AlMg₄Ca₅ (P4/mmm), V_Ca[0] (site 1 of 3), supercell of 40 atoms by r2SCAN+D3(BJ) -> DOS within ~0.4 eV of EF 0.703 states/eV per atom
L12 Co₃Ta (Pm3̄m), Be_Co, Be doping level: 16.7% by vdW-DF-cx -> DOS within ~0.4 eV of EF 0.600 states/eV per atom
NiK₄O₄ (C2/m) by DFT-LDA -> DOS within ~0.4 eV of EF 0.654 states/eV per atom, spin polarization near the Fermi level -82.71 %, largest local magnetic moment (spin contribution) 0.849 μB
UPS (P4/nmm), Br_S, Br doping level: 12.5% by DFT (r2SCAN) (remark: doubtful: the cell isn't fully relaxed) -> DOS within ~0.4 eV of EF 0.886 states/eV per atom, spin polarization near the Fermi level 81.61 %, net spin magnetization integrated over the cell 21.5 μB, largest local magnetic moment (spin contribution) 2.628 μB
B2 nickel monoaluminide, Mn_Ni, 1 of 16 replaced by DFT (r2SCAN) -> DOS within ~0.4 eV of EF 0.482 states/eV per atom
RhV₅Si₂ (P4̄m2) by HISS -> DOS within ~0.4 eV of EF 0.447 states/eV per atom
1T-chromium disulfide by SCAN+rVV10 -> DOS within ~0.4 eV of EF 0.851 states/eV per atom
Ge₃Si₂C (P3m1) by hybrid DFT (HSE06) -> DOS within ~0.4 eV of EF 0.053 states/eV per atom
epsilon-FeSi-type nickel monosilicide, Cu_Si, 1 of 16 replaced by mBEEF -> DOS within ~0.4 eV of EF 0.299 states/eV per atom
Sn₃MoS₄Te₄ (Cm), Se_Te (4-fold site), 1 of 8 replaced by DFT (r2SCAN) (remark: doubtful: the cells may differ in a second way, such as a distortion that only some of them made, so their differences needn't come from the stated change) -> DOS within ~0.4 eV of EF 0.377 states/eV per atom
Nb₉Zr₂ (C2/m) by DFT (r2SCAN) -> DOS within ~0.4 eV of EF 1.285 states/eV per atom
GaCuGe (F4̄3m), Cd_Ga, 1 of 8 replaced by DFT (r2SCAN) -> DOS within ~0.4 eV of EF 0.324 states/eV per atom
Al₈Mn₅ (R3m) by SCAN+rVV10 (remark: doubtful) -> DOS within ~0.4 eV of EF 0.531 states/eV per atom, spin polarization near the Fermi level -24.53 %, largest local magnetic moment (spin contribution) 2.690 μB
CuSn2S4 (Fd-3m), neutral S vacancy, 28-atom cell by DFT (PBEsol) -> DOS within ~0.4 eV of EF 0.236 states/eV per atom
Nb₂ZrN₃ (R32), Cᵢ[0], supercell of 48 atoms by AM05 -> DOS within ~0.4 eV of EF 0.328 states/eV per atom
NiTa₃ (Pm3̄n) by DFT-LDA -> DOS within ~0.4 eV of EF 1.026 states/eV per atom
NbRbCsCl₄Br₂ (I4̄m2) by DFT (r2SCAN) -> DOS within ~0.4 eV of EF 0.818 states/eV per atom, GH 6.98 GPa, isotropic Young's modulus in the Voigt–Reuss–Hill (VRH) scheme 17.83 GPa, mixing enthalpy with respect to I4/mmm Rb₂NbCl₄Br₂ and I4/mmm Cs₂NbCl₄Br₂ 2.482 meV per atom, νH 0.277, polycrystalline longitudinal elastic wave velocity vl 2.503 km/s
Ni₃Si₄ (P1̄), V_Si[0] (6-fold site), supercell of 35 atoms by DFT (PBEsol) -> DOS within ~0.4 eV of EF 0.374 states/eV per atom
NiCu15 (P-6m2), neutral Cu vacancy (site 1 of 5), 48-atom cell by DFT (r2SCAN) -> DOS within ~0.4 eV of EF 0.356 states/eV per atom
Al3N2As (P63mc), Zn substituting for Al (next to 4 N), 1 in 24 by HSE03 -> DOS within ~0.4 eV of EF 0.067 states/eV per atom
Ag₃Y₄Ca₂ (Amm2) by DFT (r2SCAN) -> DOS within ~0.4 eV of EF 0.885 states/eV per atom, mixing enthalpy with respect to P6̄2m Ca₂Ag and P6̄2m Y₂Ag 61.42 meV per atom
InCuAg₄ (P3m1), V_Ag[0] (site 4 of 4), supercell of 24 atoms by DFT (r2SCAN) -> DOS within ~0.4 eV of EF 0.278 states/eV per atom
CdBa₂ (I4/mmm) by DFT (r2SCAN) -> DOS within ~0.4 eV of EF 0.959 states/eV per atom
Al₇Ti (Fm3̄m), V_Ti[0], supercell of 32 atoms by DFT-LDA -> DOS within ~0.4 eV of EF 0.512 states/eV per atom
Ga₂PdPtCa (I4̄m2), Al_Ga, 1 of 10 replaced by BEEF-vdW -> DOS within ~0.4 eV of EF 0.500 states/eV per atom
RhV₇ (I4/mmm), Zr_V (next to 1 Rh and 13 V), 1 of 28 replaced by HSE12 -> DOS within ~0.4 eV of EF 0.681 states/eV per atom
CV₂ (P3̄m1), Ge_C, 1 of 9 replaced by HISS -> DOS within ~0.4 eV of EF 0.354 states/eV per atom
Sc3Cu2Ga9 (C2/m) by r2SCAN+SOC -> DOS within ~0.4 eV of EF 0.325 states/eV per atom
Hf5Sn3 (P63/mcm), Sc substituting for Hf (8-fold site), 1 in 20 by DFT (PBEsol) -> DOS within ~0.4 eV of EF 0.617 states/eV per atom
Ir₃W (Pm3̄m), V_Ir[0], supercell of 32 atoms by DFT (r2SCAN) -> DOS within ~0.4 eV of EF 0.642 states/eV per atom
Mg14InBi (P-6m2), neutral Mg vacancy (next to 2 In and 10 Mg), 48-atom cell by DFT (PBEsol) (remark: doubtful) -> DOS within ~0.4 eV of EF 0.414 states/eV per atom
In₂Pt₈P (P4/mmm) by mBEEF -> DOS within ~0.4 eV of EF 0.439 states/eV per atom